DFT results

Neutral Va_C in cubic scandium carbide Sc4C3 (I-43d) (carbon chemical potential at its upper limit) was studied in r²SCAN, where its formation energy E_f equals 2.4 eV.
Li_i in rhombohedral CaCN2 (calcium cyanamide) (R-3m) (growth conditions most conducive to defect formation) was studied in r2SCAN with HSE06 band edges (remark: further charges may be stable), where its formation energy for EF in the middle of the band gap equals 0.08 eV.
A random solid solution of ZnIn2Se2Te2 (I-4) was studied in r2SCAN+rVV10, where its formation energy equals -0.6 eV/atom.
Within r2SCAN with HSE06 band edges, B_Al in orthorhombic CaAlO4B (Ccc2) (growth conditions most conducive to defect formation) is found to have a formation energy for EF in the middle of the band gap of 0.39 eV.
F_O in double perovskite NbInSr2O6 (P21/c) (reduced coordinates (0.26, 0.73, 0.46), position 4e) was studied in r2SCAN with HSE06 band edges (remark: further charges may be stable), where its ZPL for capture of a valence-band hole (initial charge state 0) equals 4.25 eV, its lattice relaxation energy for hole capture by the 0 charge state equals 0.97 eV, its average phonon energy ⟨ħω⟩ for hole trapping at a defect of charge 0 equals 77 meV, its lower-bound Huang-Rhys factor for capture of a hole by the defect with charge 0 equals 12.6, its classical NMP hole-capture barrier (initial charge state 0) equals 2.77 eV and its Eem (radiative h⁺ capture, initial charge 0) equals 3.28 eV.
Within r2SCAN+rVV10, the (101) surface of Cd2SnGeAs4 (I-4) (ending in half a plane of Cd over As) is found to have an average surface energy of the two slab faces of 0.82 J m-2 and a tensile surface stress averaged over both faces and all in-plane directions of 0.6 N/m.
A random solid solution of GaP0.923N0.077 (F-43m) was studied in r²SCAN, where its average gallium–phosphorus nearest-neighbour (NN) separation equals 2.36 Å and its average gallium–nitrogen nearest-neighbour (NN) separation equals 2.05 Å.
Within r2SCAN+rVV10 with HSE06 band edges, Tm_Sr in monoclinic strontium aluminum arsenide Sr3Al2As4 (C2/c) (Wyckoff site 4e at 0, 0.1, 0.25, growth conditions giving the lowest defect formation energy) is found to have a formation energy (charge +1, Fermi level at VBM) of -0.19 eV and a formation energy (charge 0, Fermi level at VBM) of 1.55 eV.